At the ωB97X-D3(BJ) level, the post-reaction complex for the gas-phase ligand metathesis InCl3 + GeH4 → InHCl2 + GeH3Cl (spin singlet) shows a Ge-Cl distance (bond that the reaction forms) of 2.22 Å and a Ge-Cl Mayer bond order (bond that the reaction forms) of 0.81.
At the ωB97X-D3(BJ) level, the gas-phase protolysis GeClF3 + HF → GeF4 + HCl shows a Ge-Cl distance (reacting bond in the first reactant) of 2.08 Å, a Ge-Cl Mayer bond order (reacting bond in the first reactant) of 1.17, a Hirshfeld charge on the Ge in the first reactant of 0.67 e, a H-F distance (reacting bond in the second reactant) of 0.93 Å and a H-F Mayer bond order (reacting bond in the second reactant) of 0.97.
According to ωB97X-D3(BJ), the GeCl3CH3 + Al(CH3)3 → GeCl2(CH3)2 + Al(CH3)2Cl TS (ligand exchange, gas phase) (S = 0 pathway) has a Ge-Cl distance (breaking bond) of 2.33 Å, a Ge-Cl Mayer bond order (breaking bond) of 0.62, a Al-C distance (breaking bond) of 2.10 Å, a Al-C Mayer bond order (breaking bond) of 0.61, a Ge-C distance (forming bond) of 2.32 Å and a Ge-C Mayer bond order (forming bond) of 0.53.